| Compound | Space group | System | Theory | Remark | Result |
|---|---|---|---|---|---|
| ZrNi2Al5 | I4/mmm | r2SCAN structure | HSE06 + Boltzmann transport with a constant mean free path | the same calculation in r2SCAN missed its lab check; so anisotropic that a polycrystal's value can lie far from the mean | apparent carrier concentration from the magnitude of the mean Hall coefficient at 295 K 2.73 ×10²² cm⁻³; μ_Hall/ℓ (T = 295 K, MFP ℓ in nm) 1.38 cm²/Vs |
| gaseous fluorodimethylaluminium (AlMe2F) | - | C atom (bonded to 3 H and Al; one of 2 alike), isolated molecule | PBEsol ΔSCF on r2SCAN+rVV10 geometries | its lab check passed, but lacked some of these elements | C 1s binding energy (referenced to the vacuum level, calibrated to one measured line) 290.03 eV; XPS chemical shift of C 1s vs. C bonded to 4 H in CH4(g) -0.81 eV |
| antipolar orthorhombic (Pbca) HfO2 doped with 37.5 cat.% Ti | - | stress-free, one quasi-random Hf20Ti12O64 cell | LDA | not checked against measurements | total energy difference with respect to the monoclinic polymorph 67.9 meV per formula unit |
| polar orthorhombic Hf0.5Zr0.5O2 (space group Pca2_1) with 3.12% of the cations replaced by Ge and 3.12% by Ti | - | stress-free, one quasi-random Hf15Zr15GeTiO64 cell, single domain, axis 1 the long one and 3 along the polarization as counted from fluorite | r2SCAN+rVV10 | - | frozen-ion piezoelectric stress coefficient e33 0.62 C m⁻²; ionic contribution to the piezoelectric coefficient e33 -2.48 C m⁻²; C33 (clamped-ion) 444 GPa |